First-principles data

## TlAgMnSnBr6 (space group R3)
DSH results
calculated band gap: 3.72 eV